DFT results

CoCuIn [P3m1]; GGA-PBE; electronic density of states near the Fermi level (within about 0.4 eV): 0.983 states/eV per atom; DOS spin polarization near EF: -59.79 %; highest spin moment of any atom: 1.474 μB
WNbS2Te2 [R3m], superlattice with a 1 + 1 repeat; PBE+D3(BJ) (remark: doubtful); electronic density of states near the Fermi level (within about 0.4 eV): 0.449 states/eV per atom
MgCuBe4 [F-43m]; PW91; electronic density of states near the Fermi level (within about 0.4 eV): 0.213 states/eV per atom
NiPdGe2 [Pmc21]; WC; electronic density of states near the Fermi level (within about 0.4 eV): 0.285 states/eV per atom